Simulation summary

Crystal  Case  Theory  Remark  Closest bonding distance of adsorbate Zr to surface Au [Å]
ZrCl4 on clean Au(111)  intact molecule, surface coverage 0.86 nm^-2  rev-vdW-DF2  the real surface's reconstruction is left out  2.88